Computed values

- ytterbium oxychloride in R-3m, rhombohedral, at a pressure of 2 GPa: rVV10 lowest ω_opt(Γ) (< 0 if imaginary) 73.91 cm^-1
- Ca2HfSnO6 in C2/m, monoclinic: DFT (LDA) (remark: doubtful) hole conductivity effective mass (directional harmonic mean) 2.397 m_e
- V2MoZn in P4/nmm, tetragonal: DFT (PBEsol) bulk modulus K 173 GPa
- SrAl2C2 in P-3m1: DFT (LDA) CBM effective mass 0.36 m_e
- Y3Cu in P4/mmm, tetragonal: DFT (LDA) density of states within about 0.2 eV of the Fermi energy 1.288 states/eV per atom, mean Fermi velocity ⟨vF⟩ 2.782 10⁵ m/s
- IrRh2Pt in I-4m2, tetragonal: hybrid DFT (HSE06) (remark: doubtful: it includes the strain energy of another functional's geometry) E_f 0.01 eV atom⁻¹
- ScZrN in P-6m2, hexagonal: DFT (r2SCAN) density of states within about 0.2 eV of the Fermi energy 0.330 states/eV per atom
- WO2 in R3m: rVV10 lowest ω_opt(Γ) (< 0 if imaginary) 464.4 cm^-1
- SrInSnH in P3m1, trigonal: DFT (PBEsol) mean atomic volume 23.5 Å³ per atom
- NaTe in R3m, rhombohedral: evGW0@r²SCAN calculated electronic band gap 1.72 eV
- Ta5Mo in P-3m1, trigonal: SCAN+rVV10 density of states within about 0.2 eV of the Fermi energy 1.075 states/eV per atom
- ZrTa3Ga2 in Fmm2, orthorhombic: DFT (PBEsol) electrical resistivity at 300 K 41.3 uOhm cm
- Zn3Al2S5Se in R3, rhombohedral, -1% isotropic strain within the (0001) plane: DFT (r2SCAN) strain along the (0001) plane normal 0.496 %
- ordered Sn0.5Ge0.5S0.5Te0.5 in Pm, monoclinic, -1% isotropic strain within the (100) plane: DFT (PBEsol) mean atomic volume 26.7 Å³ per atom
- Pb6CdTe7 in I4/mmm, tetragonal: r²SCAN-L calculated smallest direct gap 1.077 eV
- ordered Cs0.5Rb0.5NaZrO3 in Amm2, orthorhombic: DFT (PBEsol) εs 10.1